Simulation summary

When wurtzite AlN with Be on 16.7% of the cation sites and Sn on 16.7% of the cation sites (stress-free, one quasi-random Al32Be8Sn8N48 cell) is calculated with DFT (LDA) (remark: not checked against measurements), the a lattice parameter is 3.108 Å and the c-axis length is 4.991 Å.

When layered hexagonal (held flat) AlN with In on 8.33% of the cation sites (clamped to the wurtzite phase's (0001) plane at -3% biaxial strain, one quasi-random Al44In4N48 cell) is calculated with DFT-PBEsol (remark: not checked against measurements), the a lattice parameter is 3.052 Å and the c-axis length is 4.807 Å.

When an O vacancy holding one H (charge 0; as H on metal; the missing O was bonded to 3 Ga; nearest metals Ga at 1.8 Å, In at 2.0 Å, Ga at 2.7 Å, Ga at 3.3 Å and Ga at 3.4 Å) in amorphous In-Ga oxide (In:Ga = 1:1) is calculated with LAK on r2SCAN geometries (remark: not checked against measurements; a learned potential made the glass; this form is never the stable one in HSE06), the second-moment width √M2 of the full In, Ga and H ESR hyperfine envelope is 97.8 mT, the square root of the second central moment of the full EPR spectrum due to In, Ga and H hyperfine interactions without the nucleus contributing most is 61.4 mT and the spin PR (fraction of the ~180-atom supercell) is 0.044.

When an H atom (neighbours In at 1.84 Å (which has 4 O), In at 1.89 Å (5 O); nearest O at 2.56 and 2.75 Å) at an O vacancy holding one H (charge -1; as H on metal; the missing O was bonded to 2 In, 1 Ga and 1 Zn; nearest metals In at 1.8 Å, In at 1.9 Å, In at 2.7 Å, In at 3.3 Å and Ga at 3.6 Å) in amorphous oxide with a metal composition of In:Ga:Zn = 5:1:3 is calculated with DFT-r2SCAN (remark: such values missed their lab check, which had only other elements; a learned potential made the glass; it may ionize in a larger cell; metals trap two of the electrons, and in HSE06 such forms are almost never as stable as charge +1), the ²H QCC (C_Q) is 0.077 MHz and the electric-field-gradient (EFG) asymmetry η is 0.09.

We ran rev-vdW-DF2 on the band of the Al-N stretch of NH2 bonded to Al (mixed with the motion of the slab's own bonds; 2 modes per cell) at the reacting site before the step N-H* + HfCl4 → N-HfCl3* + HCl on AlN(10-10), with one NH2 on each top Al and one H on each top N (0.9 nm² cell) and found that its mean bond distance of the stretching bonds is 1.844 Å.

We ran r2SCAN+rVV10 on BMe3 adsorbed on amorphous SiO2 with 4.1 OH per nm² (coverage 0.69 per nm², intact) (remark: this method missed its lab check; one small patch, and a learned potential made the glass; the surface is metastable, as it has a lower form) and found that its E_slab+ads − E_slab − E_ads,free is -0.59 eV.

When the tetragonal (P42/nmc) phase of ZrO2 doped with Lu on 6.25% of cation sites, with 1.56% of the O sites vacant for charge compensation (clamped to the polar phase's (001) plane at -2% biaxial strain, in its own lowest orientation, one quasi-random Zr30Lu2O63 cell) is calculated with DFT-PBEsol (remark: the same calculation in r2SCAN+rVV10 missed its lab check), the average low-frequency dielectric constant at constant strain is 37.2, the static permittivity normal to the film at fixed strain, with its fourfold axis in the film's plane is 47.1, the lowest eigenvalue of the clamped static dielectric tensor is 21.9, the intermediate principal static κ at fixed strain is 41.6 and the greatest principal value of the static relative permittivity tensor at zero strain change is 48.1.

We ran ωB97M-V//ωB97X-D3(BJ) on the gas-phase dissociation VEtCl3⁻ → VCl3 + C2H5⁻ (remark: not checked against measurements) and found that its D(0 K) is 5.28 eV.

We ran HSE06 on r2SCAN geometries on an H atom (of a hydroxyl; nearest O at 0.998 and 1.67 Å; its O has Zn at 1.97 Å (which has 5 O), In at 2.31 Å (5 O), In at 2.34 Å (5 O)) at interstitial H (charge +1; as a hydroxyl; nearest metals Zn at 2.3 Å, Zn at 2.3 Å, In at 2.6 Å, In at 2.9 Å and In at 3.0 Å) in amorphous In-Ga-Zn oxide (In:Ga:Zn = 3:1:2) (remark: such values missed their lab check, which had only other elements; a learned potential made the glass) and found that its ²H QCC (C_Q) is 0.199 MHz and its electric-field-gradient (EFG) asymmetry η is 0.09.

We ran PBEsol on r2SCAN+rVV10 geometries on Gd-doped anatase TiO2 with 2 Gd substituting for Ti and 1 oxygen vacancy per 8 formula units (lowest arrangement found, stress-free, space group P1, the ideal anatase cell's axes a ≤ b) (remark: not checked against measurements; the anatase cell is probably only metastable; the anatase cell is partly reconstructed) and found that its average Born effective charge of Ti along the a axis is 5.17 e, its site-averaged b-axis Born effective charge of titanium is 4.95 e, its ⟨Z*cc⟩ of Ti is 5.42 e, its average Born effective charge of Gd along the a axis is 4.02 e, its site-averaged b-axis Born effective charge of gadolinium is 4.36 e and its ⟨Z*cc⟩ of Gd is 4.37 e.

When Mg2Ni3P (R-3m, rhombohedral) (r2SCAN structure) is calculated with DFT-r2SCAN, the ballistic-limit conductance per cross-sectional area, current crossing the (0001) plane is 1.01 ×10¹⁵ S/m², the ballistic-limit conductance per cross-sectional area, current crossing the (10-10) plane is 0.542 ×10¹⁵ S/m², the ballistic-limit conductance per cross-sectional area, current crossing the (11-20) plane is 0.530 ×10¹⁵ S/m² and the ballistic-limit conductance per cross-sectional area, current crossing the (10-11) plane is 0.588 ×10¹⁵ S/m².

When Si-Ge bond breaking by H2O, with assistance from H3PO4, in the water-solvated SiH2(GeH3)-GeH3 cluster model of SiGe (3 further explicit waters, etchant at 1 mol/L, direct path with no adduct) is calculated with r2SCAN-D4/SMD//B3LYP-D4 (remark: this method missed its lab check; ωB97M-V's barriers for Ge and SiGe are far above those from measured etch rates), the free energy of activation ΔG_act (25 °C, max. rise from reactants or any prior minimum) is 131.1 kJ mol⁻¹ and the log10 of the Eyring rate constant per bond (s⁻¹) at 25 °C and 1 M etchant is -10.2.

When the polar o-phase of ZrO2 (Pca2₁) ((001) film at 0% biaxial strain, uniform polarization reversal through the tetragonal structure) is calculated with DFT-r2SCAN (remark: the same calculation in r2SCAN+rVV10 missed its lab check; real films switch at far lower fields), the intrinsic coercive field from the maximum slope of the switching path, forward is 10.6 MV/cm and the backward-switching intrinsic Ec, from the steepest gradient of the energy–polarization path is 10.6 MV/cm.

We ran ωB97M-V/SMD//B3LYP-D4 on the intermediate in the aqueous cleavage of the Si-Si bond of Si(SiH3)F2-SiH3 (a cluster model of silicon) by H3PO4 (3 further explicit waters, etchant at 1 mol/L, associative path; at this point: adduct) and found that its Wiberg bond index (WBI) for the Si-Si bond to the departing group is 0.93, its IAO charge on the central Si atom is 1.11 e, its IAO atomic charge on the departing Si atom is 0.33 e and its WBI of the newly formed Si–O bond is 0.61.

When a two-atom system of uncharged O and Ge in free space (lowest electronic state found, relative to the separate atoms) is calculated with scalar-relativistic ωB97M-V (remark: not checked against measurements), the E_int at R = 0.45 Å is 701.0 eV, the E_int at R = 0.5 Å is 509.5 eV, the E_int at R = 0.6 Å is 285.7 eV, the E_int at R = 0.7 Å is 170.1 eV, the E_int at R = 0.8 Å is 103.0 eV and the E_int at R = 0.9 Å is 58.95 eV.

We ran r2SCAN+rVV10 on SF6 adsorbed on chlorinated m-HfO2(-111) (2.3 nm⁻² terminal Cl, 6.9 nm⁻² bridging Cl) (coverage 0.76 per nm², intact) and found that its adsorption-induced deformation energy of the surface is 0.00 eV, its ΔE_def of the adsorbate is 0.00 eV, its interaction energy (E_int) of the distorted fragments, adsorbate and surface is -0.27 eV and its nonlocal dispersion contribution to the adsorption energy is -0.21 eV.

When the protonolysis channel of the gas-phase TaCl5 + (CH3)2NNH2 reaction leading to Ta(CH3N(CH3)NH)Cl4 + HCl is calculated with ωB97M-V//ωB97X-D3(BJ) (remark: this method missed its lab check on activation energies), the H(TS) − H(separated reactants) at 298 K on the singlet (S = 0) surface is -9.1 kJ mol⁻¹.

When the etch step *PtO + *O → PtO2(g) (the Pt is an adatom, and takes O from the terrace) on Pt(111) with 3.7 O per nm² on its terrace (1.07 nm² cell) is calculated with rev-vdW-DF2//r2SCAN+rVV10 (remark: not checked against measurements; a structure isn't fully relaxed), the reaction energy to the adsorbed product in its lowest form found is -0.87 eV.

We ran transition-state theory on RPBE//r2SCAN+rVV10 on the reaction O-Sn(iPr)(NMe2)2* + H2O → O-Sn(iPr)(NMe2)(OH)* + HNMe2 (co-reactant's ligand exchange; following O-H* + Sn(iPr)(NMe2)3 → O-Sn(iPr)(NMe2)2* + HNMe2; the grafted Sn is bonded to two O of the surface) on amorphous InGaZnO4 with 6.9×10¹⁴ OH/cm² (1.16 nm² cell) (remark: r2SCAN+rVV10 missed its lab check on barriers; one patch of a glass that a learned potential made) and found that its log10 r (r in s⁻¹ per free site), from the gas phase at 1 Torr and 100 °C is -1.7, its log10 r (r in s⁻¹ per free site), from the gas phase at 1 Torr and 200 °C is -0.9, its log10 r (r in s⁻¹ per free site), from the gas phase at 1 Torr and 300 °C is -0.3, its log10 r (r in s⁻¹ per free site), from the gas phase at 1 Torr and 400 °C is 0.1, its log10 of the surface reaction rate constant in s⁻¹, starting from the adsorbed state, at 100 °C is 4.7 and its log10 of the surface reaction rate constant in s⁻¹, starting from the adsorbed state, at 200 °C is 6.5.

We ran scalar-relativistic r2SCAN on a two-atom system of uncharged P and Ga in free space (lowest electronic state found, spin-unrestricted) and found that its number of unpaired electrons (nα − nβ) at r = 0.2 Å is 2, its number of unpaired electrons (nα − nβ) at r = 0.25 Å is 2, its number of unpaired electrons (nα − nβ) at r = 0.3 Å is 2, its number of unpaired electrons (nα − nβ) at r = 0.35 Å is 2, its number of unpaired electrons (nα − nβ) at r = 0.4 Å is 2 and its number of unpaired electrons (nα − nβ) at r = 0.45 Å is 0.00.

When a Ga atom (bonded to 4 O at 1.79 to 1.86 Å) in amorphous ternary oxide containing gallium and zinc in a mole ratio of 1 to 5 (defect-free, quenched sample 1) is calculated with HSE06 on r2SCAN geometries (remark: such values missed their lab check; a learned potential made the glass), the NQCC C_Q for Ga-71 is -7.1 MHz.

When the reaction SiC* → C* + Si* on Si-terminated CoSi2(111) is calculated with harmonic transition-state theory on optB88-vdW//rev-vdW-DF2 (remark: the same calculation in rev-vdW-DF2 missed its lab check on barriers), the log10 of the forward rate coefficient in s⁻¹ at 200 °C is 2.4, the log10 of the forward rate coefficient in s⁻¹ at 300 °C is 4.2 and the log10 of the forward rate coefficient in s⁻¹ at 400 °C is 5.5.

When epitaxial V strained to the in-plane lattice of Rh(100) is calculated with DFT-PBEsol (remark: the same calculation in r2SCAN+rVV10 missed its lab check on wetting; the program warned about an electronic state), the adsorption energy per atom of the first monolayer, free-atom reference (positive = exothermic) is 6.09 eV.

We ran DFT-r2SCAN on a Ga atom (bonded to 4 O; 3.68 Å from the defect) at an O vacancy (charge 0; the missing O was bonded to 2 In and 2 Ga; nearest metals Ga at 1.5 Å, In at 1.9 Å, In at 2.3 Å, Ga at 2.5 Å and Ga at 3.4 Å) in amorphous In-Ga oxide (In:Ga = 1:2) (remark: such values missed their lab check; a learned potential made the glass) and found that its NQCC C_Q for Ga-71 is 17.9 MHz and its electric-field-gradient (EFG) asymmetry η is 0.61.